DFT results

Within GGA-PBEsol, Ni<sub>2</sub>CuPb (I4/mmm) is found to have a lowest optical phonon at the zone centre (negative if imaginary) of 118.2 cm⁻¹.

Within PET-MAD-S 1.6 (machine-learned potential), Cs2CaMgBi2 (P-4m2) (remark: without LO-TO splitting) is found to have a highest zone-center phonon of 200 cm⁻¹.

Within vdW-DF3-opt1, ordered ScMg<sub>0.5</sub>Zn<sub>0.5</sub> (P4/mmm) (lattice fixed to that of Sc<sub>2</sub>AgZn) is found to have a density of states within about 0.2 eV of the Fermi level of 1.105 states/eV per atom and a mean Fermi velocity of 2.109 10⁵ m/s.

Within r²SCAN, TaAu<sub>5</sub> (P2/m) is found to have a volume of 17.6 Å³ per atom.

In<sub>5</sub>Ga<sub>2</sub>Sb<sub>3</sub>As<sub>4</sub> (R3m) (-2.4% [0001] uniaxial strain) was studied in r²SCAN, where its lowest optical phonon at the zone centre (negative if imaginary) equals 22.91 cm⁻¹.

Al<sub>5</sub>Si (P-62m) was studied in rev-vdW-DF2, where its calculated band gap equals 0.00 eV.

Within r²SCAN, InB<sub>4</sub>NAs<sub>4</sub> (R3m) (remark: without LO-TO splitting) is found to have a highest zone-center phonon of 945 cm⁻¹.

Zr<sub>3</sub>NbN<sub>4</sub> (I4/mmm) was studied in r²SCAN, where its density of states within about 0.2 eV of the Fermi level equals 0.381 states/eV per atom.

AgCu2SiS4 (I-42m) was studied in r²SCAN+D3(BJ), where its volume equals 18.4 Å³ per atom.

Within M06-SX, ordered Mg<sub>0.5</sub>Cd<sub>0.25</sub>Zn<sub>0.25</sub>O (P-4m2) (uniaxially strained by +1% along [001], zero transverse strain) is found to have a calculated smallest direct gap of 3.149 eV.

Zn2STe (P3m1) (-1.2% biaxial strain in the (11-20) plane) was studied in GGA-PBEsol, where its volume equals 23.1 Å³ per atom.

W<sub>2</sub>GeC (P6<sub>3</sub>/mmc) was studied in vdW-DF2, where its volume equals 14.5 Å³ per atom.